When the reaction Ru(EtCp)2 → C14H17Ru* + H* (by C-H scission; Ru(EtCp)2 = bis(ethylcyclopentadienyl)ruthenium) at a full inhibitor layer of acetone (bound by acetone → C3H5O* + ½ H2; 4.4 per nm²), less one molecule per cell, on bare Ru(0001) (1.57 nm² cell) is calculated with optB88-vdW//r2SCAN+rVV10 (remark: not checked against measurements; an unconfirmed saddle; the inhibitors move aside, over an unknown barrier), the apparent activation energy relative to the separated reactants is -0.30 eV, the activation energy E_a referenced to the adsorbed state is 1.07 eV and the inhibitor-induced shift in transition-state energy (inhibited minus uninhibited surface, each at its best site) is 1.37 eV. When the reaction ZrCp(NMe2)3 → Zr(C5H5)(NMe2)2* + NMe2* (ZrCp(NMe2)3 = (cyclopentadienyl)tris(dimethylamido)zirconium) at a full inhibitor layer of butanethiol (bound by BuSH → C4H9S* + ½ H2; 6.1 per nm²) on bare tungsten(110) (surface cell area 1.48 nm²) is calculated with r2SCAN+rVV10 (remark: not checked against measurements; a surface atom is drawn up, over an unknown barrier; from a constrained structure, not a true saddle), the apparent activation energy relative to the separated reactants is 9.32 eV, the activation energy E_a referenced to the adsorbed state is 9.82 eV and the inhibitor-induced shift in transition-state energy (inhibited minus uninhibited surface, each at its best site) is 12.60 eV. We ran rev-vdW-DF2//r2SCAN+rVV10 on the reaction Ru(EtCp)* + H2 → RuH* + EtCpH on methylated amorphous SiO2 (a model of SiOCH), with 2.8 Si-CH3 and 1.4 OH per nm², carrying the product of O-H* + Ru(EtCp)(NC4H4) → O-Ru(EtCp)* + pyrrole (surface cell area 1.45 nm²) (remark: not checked against measurements; from a constrained structure, not a true saddle; one patch of a glass that a learned potential made; the reference surface relaxed to a lower form; the slab may have a lower form) and found that its apparent activation energy relative to the separated reactants is 0.57 eV. When the reaction HfCp(NMe2)3 → C11H22HfN3* + H* (by C-H scission; HfCp(NMe2)3 = (cyclopentadienyl)tris(dimethylamido)hafnium) at a full inhibitor layer of octylphosphonic acid (bound by OctPO3H2 → PC8H18O3* + ½ H2; 5.4 per nm²) on bare copper(111) (surface cell area 1.48 nm²) is calculated with optB88-vdW//r2SCAN+rVV10 (remark: not checked against measurements; a surface atom is drawn up, over an unknown barrier; from a constrained structure, not a true saddle; its electronic state is in doubt), the apparent activation energy relative to the separated reactants is 3.57 eV, the activation energy E_a referenced to the adsorbed state is 4.35 eV and the inhibitor-induced shift in transition-state energy (inhibited minus uninhibited surface, each at its best site) is 4.11 eV. When the reaction O-H* + MoO2(acac)2 → O-MoO2(acac)* + Hacac (MoO2(acac)2 = bis(acetylacetonato)dioxomolybdenum) at a full inhibitor layer of (dimethylamino)trimethylsilane (bound by SiMe3(NMe2) + H* → SiC3H9* + C2H7N; 2.7 per nm²), less one molecule per cell, on amorphous Al2O3 with 7.2 OH per nm² (1.11 nm² cell) is calculated with ωB97M-V//r2SCAN+rVV10 (remark: not checked against measurements; one patch of a glass that a learned potential made; the slab has a lower form), the apparent activation energy relative to the separated reactants is -0.66 eV, the reaction energy to the adsorbed products, relative to the separated reactants is -1.56 eV and the ΔE, separated reactants → separated products is -0.72 eV. We ran optB88-vdW//r2SCAN+rVV10 on the reaction Ge-H* + Ru(EtCp)2 → Ge-Ru(EtCp)* + EtCpH (Ru(EtCp)2 = bis(ethylcyclopentadienyl)ruthenium) at a full inhibitor layer of (dimethylamino)trimethylsilane (bound by SiMe3(NMe2) + H* → SiC3H9* + C2H7N; 3.3 per nm²), less one molecule per cell, on Si0.5Ge0.5(100) terminated with OH on the Si atom and H on the Ge atom of every dimer, on alternate sides of the row (surface cell area 1.22 nm²) (remark: not checked against measurements; a higher saddle may lie on the way; from a constrained structure, not a true saddle; one random arrangement of the alloy) and found that its apparent activation energy relative to the separated reactants is 2.37 eV, its activation energy E_a referenced to the adsorbed state is 3.60 eV and its inhibitor-induced shift in transition-state energy (inhibited minus uninhibited surface, each at its best site) is 1.65 eV. We ran optB88-vdW//r2SCAN+rVV10 on the reaction InCp → C5H4In* + H* (by C-H scission; InCp = (cyclopentadienyl)indium) at a full inhibitor layer of butanethiol (bound by BuSH → C4H9S* + ½ H2; 5.9 per nm²) on bare molybdenum(110) (surface cell area 1.54 nm²) (remark: not checked against measurements; the inhibitors move aside, over an unknown barrier; the top may be a constrained point on the way into the layer) and found that its apparent activation energy relative to the separated reactants is 2.87 eV and its inhibitor-induced shift in transition-state energy (inhibited minus uninhibited surface, each at its best site) is 4.69 eV. When the reaction O-H* + HfCl4 → O-HfCl3* + HCl at a full inhibitor layer of bis(dimethylamino)dimethylsilane (bound by SiMe2(NMe2)2 + H* → SiC4H12N* + C2H7N; 2.0 per nm²), less one molecule per cell, on amorphous MoO3 with 4.1 OH per nm² (a model of molybdenum's native oxide) (1.46 nm² cell) is calculated with optB88-vdW//r2SCAN+rVV10 (remark: not checked against measurements; an unconfirmed saddle; one patch of a glass that a learned potential made), the apparent activation energy relative to the separated reactants is -0.74 eV, the activation energy E_a referenced to the adsorbed state is 0.53 eV and the inhibitor-induced shift in transition-state energy (inhibited minus uninhibited surface, each at its best site) is -0.08 eV. We ran RPBE//r2SCAN+rVV10 on the reaction N-H* + MoOCl4 → N-MoCl4(OH)* on NH-covered TiN(111) with one group on every site that the next nitrogen layer would occupy (surface cell area 0.93 nm²) (remark: r2SCAN+rVV10 missed its lab check on barriers) and found that its apparent activation energy relative to the separated reactants is 0.30 eV. When the reaction Ru(chd)(CO)3 → C9H7O3Ru* + H* (by C-H scission; Ru(chd)(CO)3 = tricarbonyl(1,3-cyclohexadiene)ruthenium) on disordered RuO2 layer on Ru(0001), with 3.8 OH per nm² (a model of ruthenium's native oxide) (1.57 nm² cell) is calculated with optB88-vdW//r2SCAN+rVV10 (remark: r2SCAN+rVV10 missed its lab check on barriers; its electronic state is in doubt; one patch of a glass that a learned potential made), the apparent activation energy relative to the separated reactants is 0.04 eV. We ran HSE06-D3(BJ)//r2SCAN+rVV10 on the reaction O-H* + HfCl4 → O-HfCl3* + HCl at a full inhibitor layer of pinacolborane (bound by HBpin + H* → BC6H12O2* + H2; 3.3 per nm²) on amorphous HfO2 with 6.7 OH/nm² (surface cell area 1.19 nm²) (remark: not checked against measurements; from a constrained structure, not a true saddle; one patch of a glass that a learned potential made; the true top may be higher) and found that its apparent activation energy relative to the separated reactants is 1.46 eV, its activation energy E_a referenced to the adsorbed state is 1.97 eV and its inhibitor-induced shift in transition-state energy (inhibited minus uninhibited surface, each at its best site) is 3.22 eV. When the reaction Ru(tmm)(CO)3 → Ru(tmm)(CO)2* + CO (Ru(tmm)(CO)3 = tricarbonyl(trimethylenemethane)ruthenium) at a full inhibitor layer of aniline (bound by aniline + OH* → C6H6N* + H2O; 4.3 per nm²), less one molecule per cell, on amorphous InGaZnO4 with 6.9 OH/nm² (surface cell area 1.16 nm²) is calculated with rev-vdW-DF2//r2SCAN+rVV10 (remark: not checked against measurements; a higher saddle may lie on the way; one patch of a glass that a learned potential made; the slab has a lower form), the apparent activation energy relative to the separated reactants is 2.49 eV, the activation energy E_a referenced to the adsorbed state is 3.06 eV and the inhibitor-induced shift in transition-state energy (inhibited minus uninhibited surface, each at its best site) is 1.57 eV.